Calculations on the reaction O-BCl2* + H → O-BCl* + HCl (ligand's removal by a hydrogen atom; following O-H* + BCl3 → O-BCl2* + HCl; the grafted B is bonded to one O of the surface) on SiO₂(101) surface (α-cristobalite) bearing 4.9 OH/nm² as single silanols (surface supercell of 1.63 nm²) with rev-vdW-DF2//r2SCAN+rVV10 (remark: not checked against measurements) yield an adsorption energy prior to reaction, negative for binding of -0.08 eV, an energy of the separated products relative to the separated reactants of 0.53 eV, an energy of the adsorbed products relative to the separated reactants, before desorption of 0.14 eV and a desorption energy E_des (gaseous product) of 0.39 eV.